DFT results

* film of ScPt3 (110) (Pm-3m) on lead zirconate (001) (Pbam): r²SCAN+rVV10 with HSE06 band edges (remark: this method failed a lab check: a barrier's change between two metals on one substrate) n-type Schottky barrier height 1.40 eV, p-type Schottky barrier height 2.13 eV
* rubidium auride oxide (100) (Pm-3m)/titanium dioxide (112) (I41/amd) heterojunction: r²SCAN+rVV10 with HSE06 band edges band offset VBM(Rb3AuO) − VBM(TiO2) 2.86 eV, band offset CBM(Rb3AuO) − CBM(TiO2) 0.240 eV
* Im-3m Li(111) on P-3m1 TiTe2(0001): r²SCAN+rVV10 work per unit area to separate the interface into two free surfaces 1.33 J/m^2, closest atomic contact across the interface 2.52 Å, Φ(Li) − Φ(TiTe2) -2.15 eV
* P-3m1 ZrS2(0001) on P4/nmm SnO(001): r²SCAN+rVV10 work per unit area to separate the interface into two free surfaces 0.253 J/m^2, closest atomic contact across the interface 3.63 Å, dipole potential step across the interface 1.18 eV
* tantalum diantimonide (10-1) (C2/m)/rubidium sulfide (111) (Fm-3m): r²SCAN+rVV10 closest atomic contact across the interface 2.54 Å, dipole potential step across the interface 2.63 eV
* titanium dioxide (100) (P42/mnm)/tin dioxide (110) (P42/mnm), lattice match 2: r²SCAN+rVV10 work per unit area to separate the interface into two free surfaces 1.41 J/m^2, closest atomic contact across the interface 1.77 Å, dipole potential step across the interface -0.00497 eV
* calcium orthostannate (010) (Pbam)/Mg2PN3 (100) (Cmc21): r²SCAN+rVV10 work per unit area to separate the interface into two free surfaces 1.33 J/m^2, closest atomic contact across the interface 2.00 Å, dipole potential step across the interface -0.791 eV
* Zn8TeSe7 (F-43m): HSE06 HSE06 minimum same-k energy spacing from the lowest conduction band to the next near the conduction band minimum (up to 5 eV) 1.05 eV